DFT results

An O atom (bonded to 1 In, 1 Ga and 2 Zn; 2.95 Å from the defect) at an O vacancy (charge 0; the missing O was bonded to 2 Ga and 1 Zn; nearest metals Zn at 1.4 Å, Ga at 1.7 Å, Ga at 2.8 Å, Ga at 3.6 Å and In at 3.7 Å) in low-density a-InGaZnO4 (ρ = 5.24 g/cm³) was studied in r2SCAN (remark: such values missed their lab check; a learned potential made the glass), where its oxygen-17 quadrupolar coupling C_Q equals 2.70 MHz and its quadrupolar asymmetry equals 0.70.